Computed values

compound & space group & theory & remark & result \\
\hline
Mg2ScMoO6 & P1 & HSE06 & - & calculated energy gap 1.9 eV \\
ZnPtMg$_2$Sr & I4mm, no. 107 & r2SCAN & - & imaginary part of the interband dielectric function at 0.5 eV 91; imaginary part of the interband dielectric function at 0.75 eV 69; imaginary part of the interband dielectric function at 1 eV 31; imaginary part of the interband dielectric function at 1.25 eV 19; imaginary part of the interband dielectric function at 1.5 eV 16; imaginary part of the interband dielectric function at 2 eV 12 \\
MoNb$_8$ & I4/mmm, no. 139 & r2SCAN & metallic, and in good metals electrons carry most of the heat & Pugh's ratio B/G 11.3; longitudinal wave speed c$_L$ 4.82 km s⁻¹; transverse sound velocity 1.36 km s⁻¹; Debye sound velocity v$_D$ 1.55 km s⁻¹; θ$_D$ 177 K; amorphous limit of the lattice thermal conductivity 0.62 W m-1 K-1 \\
AuPtBa$_2$ & P2$_1$/m, no. 11 & r2SCAN & - & E$_f$ -0.8 eV per atom \\
Cr$_3$K$_2$O$_{10}$ & P2$_1$/c, no. 14 & r2SCAN & - & hole effective mass at 7° from the c* axis 16 m_0 \\
CrCs$_2$Se$_2$S & C2/c, no. 15 & r2SCAN+rVV10 & - & modulus of the sulfur nuclear quadrupole coupling e²Qq/h 11.8 MHz; highest S NQR frequency 5.97 MHz \\
Pd$_4$Y$_5$Ge$_6$ & Immm, no. 71 & r2SCAN & - & Y 4d PDOS at E$_F$ (states/eV/Y atom) 0.38; Pd 4d PDOS at E$_F$ (states/eV/Pd atom) 0.13; Ge 4s PDOS at E$_F$ (states/eV/Ge atom) 0.010; Ge 4p PDOS at E$_F$ (states/eV/Ge atom) 0.17 \\
PtLaSb & P6$_3$mc, no. 186 & r2SCAN+rVV10 & - & E$_f$ -1.3 eV per atom \\
BiCu$_3$O$_8$Se$_2$Cl francisite & - & r2SCAN+rVV10 shifted to the HSE06 gap & - & direct absorption onset at α = 1 μm⁻¹ 3.52 eV; calculated E$_{onset}$ − E$_g$ 0.25 eV; direct absorption onset at α = 10 μm⁻¹ 4.50 eV; coefficient of direct absorption for 589 nm light 0.00 per μm; maximum theoretical PV efficiency for a 0.5-micrometer-thick absorber (direct absorption only) 1.1 % \\
MnW$_4$Nb$_5$ & P4/mmm, no. 123 & r2SCAN & - & volume-specific absorption cross-section σ$_{abs}$/V of a small sphere in H₂O (400–700 nm) 12 μm²/μm³; volume-specific absorption cross-section σ$_{abs}$/V of a small sphere in H₂O (700–1350 nm) 3.8 μm²/μm³ \\
BiLaS$_3$ & P2$_1$/m, no. 11 & r2SCAN+rVV10 & - & electron effective mass m$_e$* along the b direction 0.39 m_0; electron effective mass perpendicular to the bc plane 0.70 m_0; effective electron mass in the c direction 1.6 m_0 \\
HgLiPS$_4$ & I$\bar{4}$, no. 82 & r2SCAN & - & closest P–S contact distance 2.05 angstrom; closest Li–S contact distance 2.43 angstrom; closest Hg–S contact distance 2.56 angstrom \\
C$_{24}$H$_{32}$N$_6$O$_2$S$_4$ & P$\bar{1}$, no. 2 & r2SCAN+rVV10 & - & volume per atom 10 Å³ per atom \\
Ga$_4$Au$_3$La & P4/mmm, no. 123 & r2SCAN & - & real relative permittivity (n² − k²) at 633 nm -1.2; imaginary relative permittivity (2nk) at 633 nm 20 \\
Na3Tm3ZrS8 & R-3m & r2SCAN & - & electron DOS mass m$_{de}$ 0.90 m_0; effective conduction band density of states (300 K) 2.2e+19 per cm³; energy offset of the second conduction band from the first 0.06 eV; effective hole mass 0.86 m_0; m$_h$* (DOS) 2.1 m_0; valence-band effective DOS at 300 K 7.5e+19 per cm³ \\
Ba3La3MgSe8 & R-3m & r2SCAN+rVV10 & - & ρλ figure of merit along the worst transport axis 53.2 ×10⁻¹⁶ Ω m² \\
TiLi$_2$Na$_2$Se$_4$ & I$\bar{4}$2m, no. 121 & r2SCAN+rVV10 & - & splitting of the top two valence bands 0.00 eV \\
SrZnVP$_2$O$_8$ & P$\bar{1}$, no. 2 & r2SCAN+U & - & 3d-projected electron count per Zn site in the occupied bands 9.9; occupied Zn 3d band center relative to the valence band maximum -6.95 eV; 3d-projected electron count per V site in the occupied bands 3.5; occupied V 3d band center relative to the valence band maximum -0.86 eV; 3p-projected electron count per P site in the occupied bands 1.0; occupied P 3p band center relative to the valence band maximum -7.75 eV \\
Sr4Pd4Sn3 & C2/c & r2SCAN & - & 4d-projected electron count per Pd site in the occupied bands 9.5; mean energy of the filled palladium 4d states measured from the Fermi level -2.98 eV; 5s-projected electron count per Sn site in the occupied bands 1.6; mean energy of the filled tin 5s states measured from the Fermi level -7.46 eV; 5p-projected electron count per Sn site in the occupied bands 3.4; mean energy of the filled tin 5p states measured from the Fermi level -2.21 eV \\
ZnIr$_4$Y$_2$Si$_3$ & P$\bar{4}$m2, no. 115 & r2SCAN & - & spectral reflectance R(λ) at 450 nm 53 %; spectral reflectance R(λ) at 550 nm 53 %; spectral reflectance R(λ) at 633 nm 52 %; spectral reflectance R(λ) at 650 nm 52 % \\
Au$_2$NiTi & Pmmn, no. 59 & r2SCAN & - & mean Bader charge on titanium atoms 1.56 e; mean Bader charge on nickel atoms -0.13 e; mean Bader charge on gold atoms -0.72 e \\
Pd2Zn & P-3m1 & r2SCAN & - & spectral reflectance R(λ) at 450 nm 56 %; spectral reflectance R(λ) at 550 nm 57 %; spectral reflectance R(λ) at 633 nm 58 %; spectral reflectance R(λ) at 650 nm 60 % \\
Mg$_3$Cs$_2$F$_8$ & C2/m, no. 12 & r2SCAN & - & electron effective mass m* 0.56 m_0 \\
LiNH$_{11}$B$_3$ & Cc, no. 9 & r2SCAN+rVV10 & - & elastic constant C$_{46}$ 1.4 GPa \\
Ga$_7$Ir$_2$Y$_3$ & Cmmm, no. 65 & r2SCAN & - & mean Bader charge on yttrium atoms 1.69 e; mean Bader charge on iridium atoms -1.73 e; mean Bader charge on gallium atoms -0.23 e \\
Al$_3$Ga$_4$Mg & Pmma, no. 51 & r2SCAN & - & EFG tensor eigenvalue V$_{zz}$ for Mg 0.38 ×10²¹ V/m²; (V$_{xx}$ − V$_{yy}$)/V$_{zz}$ at the Mg site 0.19; modulus of the magnesium nuclear quadrupole coupling e²Qq/h 1.82 MHz; highest Mg NQR frequency 0.544 MHz \\
YCsGeCl$_6$ & P312, no. 149 & r2SCAN+rVV10 & - & closest Y–Cl contact distance 2.64 angstrom; closest Ge–Cl contact distance 2.66 angstrom; closest Cs–Cl contact distance 3.43 angstrom \\
In$_4$NiSc$_5$ & P4/mmm, no. 123 & r2SCAN & - & real relative permittivity (n² − k²) at 633 nm 4.8; imaginary relative permittivity (2nk) at 633 nm 15 \\
LuUF6 & Fm-3m & r2SCAN+U & - & 5d-projected electron count per Lu site in the occupied bands 0.9; occupied Lu 5d band center relative to the valence band maximum -7.38 eV; 4f-projected electron count per Lu site in the occupied bands 14; occupied Lu 4f band center relative to the valence band maximum -5.13 eV; 6d-projected electron count per U site in the occupied bands 0.8; occupied U 6d band center relative to the valence band maximum -7.41 eV \\
Ga$_2$Au$_8$Cr & C2/m, no. 12 & r2SCAN & - & Fermi-level DOS including spin-orbit effects 0.28 per eV per atom \\
SrMnPuO6 & P-31c & r2SCAN shifted to the HSE06 gap & - & n(E ⊥ c) at 589 nm 2.39; c-axis refractive index at 589 nm 2.06 \\
PtAuZn & P2/m & r2SCAN & - & E$_f$ -0.3 eV per atom \\